First-principles data

crystal & symmetry & theory & atomic volume [Å³ per atom] \\
\hline
ZrRh$_2$Ga & I4/mmm, no. 139 & HISS & 15 \\